In₂Ni₉La (space group P4/mbm, tetragonal) | GGA-PBE | volume per atom: 14.0 Å³/atom
Sr3Ti2SnO9 (space group P4/mmm), +1.2% uniaxial strain along [100] | rigid-ion Morse (force field) | volume per atom: 12.6 Å³/atom
IrVSi₂ (space group Pmc2₁, orthorhombic), -1% biaxial strain parallel to (001) | r²SCAN | volume per atom: 13.3 Å³/atom
PbTl₃ (space group P6₃/mmc, hexagonal) | PET-OMAD-S (machine-learned potential) | volume per atom: 28.9 Å³/atom